First-principles data

SiO<sub>2</sub>(101) (α-cristobalite, single SiOH: 4.9 nm⁻²), Cl atom (in Cl3HTa; bonded to Ta; Cl-Ta 2.25 Å) of the adsorbed product of the step O-TaCl4* + SiH4 → O-TaHCl3* + SiH3Cl (earlier: TaCl5 binds at O-H and loses Cl as HCl), surface coverage 0.61 nm⁻² by HSE06 ΔSCF on r2SCAN+rVV10 geometries (remark: not checked against measurements; the product may have lower forms) => Cl 2p3/2 XPS chemical shift from gas-phase TaCl<sub>5</sub> (reference averaged over its chemically distinct Cl atoms bonded to Ta) -0.28 eV